DFT results

According to harmonic transition-state theory on RPBE//rev-vdW-DF2, the reaction Ir(acac)(CO)2* → Ir(acac)(CO)* + CO* on Ir(211) precovered with 6.6 CH3 per nm² (1.82 nm² cell, acac: acetylacetonate) (remark: may be too fast, as any rise to the separated fragments isn't counted; the reactant is unbound in this method, so this means little) has a 200 °C forward rate constant, log10(k/s⁻¹) of 11.8, a 300 °C forward rate constant, log10(k/s⁻¹) of 12.0 and a 400 °C forward rate constant, log10(k/s⁻¹) of 12.1.
According to optB86b-vdW on r2SCAN geometries, silver diffusion by exchange with a vacancy in nickel disilicide (Fm-3m) (substituting for Si, as a complex with a vacant Si site) (remark: the same calculation in r2SCAN missed its lab check; an upper bound) has an activation energy of diffusion at a fixed vacancy concentration of 1.37 eV.
According to harmonic transition-state theory on r2SCAN+rVV10//rev-vdW-DF2, the reaction Mo((CH3)3CN)2Cl2* → Mo((CH3)3CN)Cl2* + (CH3)3CN* on Mo(110) precovered with 5.7 CH3 per nm² (1.75 nm² of surface per periodic cell) (remark: the same calculation in rev-vdW-DF2 missed its lab check on clean surfaces' barriers; a ligand has nearly left the adsorbed molecule; the barrier may be too high, as the path starts above the reactants' lowest state; may be too fast, as any rise to the separated fragments isn't counted) has a 200 °C forward rate constant, log10(k/s⁻¹) of 2.2, a 300 °C forward rate constant, log10(k/s⁻¹) of 3.8 and a 400 °C forward rate constant, log10(k/s⁻¹) of 5.0.
According to RPBE//rev-vdW-DF2, the elementary step SiFI2* → SiFI* + I* at the Co/Si-terminated (110) surface of CoSi2 (remark: not checked against measurements) has an energy of reaction with all species adsorbed separately of -0.18 eV.
At the r2SCAN on HSE06 geometries level, the (Ca_Ga–Al_Ga) defect complex in beta-gallium sesquioxide (C2/m) (charge 0, spin 1/2, on the Ga site with 6 O at a mean 2.00 Å and the Ga site with 6 O at a mean 2.00 Å, about C1 symmetry, nucleus: Ga with 4 O at 1.79 to 1.88 Å, 3.37 Å from the atom with the most spin) shows an e²qQ/h for ⁶⁹Ga of 23.0 MHz and a spin density integrated over the atom's Voronoi cell of -0.002 electrons.
At the HISS level, a N_i center in monoclinic zirconium(IV) oxide (spin-polarized, total moment 0 μB at charge state +1 and 1 μB at charge state 0, not the lowest-energy structure but a metastable one at charge state +1) (remark: a lower electronic state was found; one charge is never the lowest (negative U); one vibration describes it poorly; the host also self-traps holes; such values missed their lab check) shows an emission FWHM at 0 K for hole capture in charge state 0 of 0.45 eV.
At the hybrid DFT (HSE06) level, an O-vacancy defect close to the HfO2-on-GaAs(001) interface (GaAs termination: Ga) (2.3 Å into the amorphous HfO2 from interface 2, the lower cation-terminated (001) face of GaAs against HfO2, at a site bonded to 3 Hf, Fermi level at the VBM of GaAs, against O2 molecules) (remark: one site in one model; the defect moves or rebonds away from this site; not converged with the cell's size; a lower structure may be missing; not checked against measurements) shows a defect formation energy in charge state +2 of 1.95 eV.
At the harmonic transition-state theory on RPBE//rev-vdW-DF2 level, the reaction Al(iPr-amd)(C2H5)2* → Al(iPr-amd)(C2H5)* + C2H5* on Al/Cu-terminated η2-CuAl(001) (axes b < c < a) (iPr-amd: N,N'-diisopropylacetamidinate) (remark: the barrier may be too low, as DFT didn't follow the whole path; the reactant is unbound in this method, so this means little) shows a 200 °C forward rate constant, log10(k/s⁻¹) of 13.0, a 300 °C forward rate constant, log10(k/s⁻¹) of 13.1 and a 400 °C forward rate constant, log10(k/s⁻¹) of 13.1.